PBEsol at r²SCAN's lattice predicts that the O–C complex (O(i)–C(i)) in 4H-silicon carbide in P63mc, hexagonal (4H polytype, charge +2, Cs symmetry) (remark: further local modes may be missing) has a mean C–C distance (defect C to 2 neighbours) of 1.410 Å and a length of the defect's O-C bond of 1.450 Å.